Computed values

WTeO6 (P4mm) / r2SCAN (remark: doubtful: it includes the strain energy of another functional's geometry) / formation energy: -1.6 eV/atom
C2 Hf1 Ta1 (No. 10) / r2SCAN / density of states within about 0.4 eV of the Fermi level: 0.241 states/eV per atom
germania (No. 12) / PBE / mean distance from the Ge site to its first shell of neighbours: 1.891 Å
ordered Hg0.75Cd0.25S0.5Te0.5 (No. 123), under 6 GPa pressure / PBE / density of states within about 0.2 eV of the Fermi level: 0.445 states/eV per atom